{"compound": "NbCo2Pb", "space_group": "Fm-3m", "method": "r2SCAN", "electronic DOS in a window of about ±0.2 eV centered on the Fermi energy [states/eV per atom]": 0.427, "average band velocity magnitude at EF [10⁵ m/s]": 2.899, "spin polarization near the Fermi level [%]": 93.92, "largest single-site spin moment (m_max) [Bohr magnetons]": 1.446}
{"compound": "CoNi3Pd2", "space_group": "P3m1", "system": "on the lattice of CoNi3Cu2", "method": "PBEsol", "electronic DOS in a window of about ±0.2 eV centered on the Fermi energy [states/eV per atom]": 1.218, "spin polarization near the Fermi level [%]": -56.45, "largest single-site spin moment (m_max) [Bohr magnetons]": 1.618}